We ran a learned potential, which relaxed it where DFT didn't on PbSnAsSe (F-43m, cubic) and found that its volume, as a learned potential alone relaxes it is 25.45 Å³ per atom, its formation energy, as a learned potential alone relaxes it is -0.221 eV per atom and its energy above rivals, as a learned potential alone relaxes it is 86 meV per atom.

We ran a learned potential, which relaxed it where DFT didn't on PrMg2 (P-62m) and found that its volume, as a learned potential alone relaxes it is 27.42 Å³ per atom, its formation energy, as a learned potential alone relaxes it is -0.037 eV per atom and its energy above rivals, as a learned potential alone relaxes it is 79 meV per atom.